Calculated properties

Task: estimate the rVV10 result for CoSn2 (I4/mcm).
Answer: density of electronic states g(E) within roughly 0.2 eV on either side of the Fermi level 0.508 states/eV per atom

Task: estimate the DFT-PBEsol result for HfZnCdSe4 (I-4).
Answer: hole conductivity effective mass (directional harmonic mean) 0.777 mₑ